Calculated properties

Formula, Space group, Functional, Remark, Energy of mixing from CsYHgSe3 and CsYHgS3 in the Cmcm structure [meV/atom]
Cs2Y2Hg2Se3S3, Cm, MS2, doubtful: it includes the strain energy of another functional's geometry, 5.521
ordered CsYHgSe0.5S2.5, "Amm2, orthorhombic", MS2, doubtful: it includes the strain energy of another functional's geometry, 3.981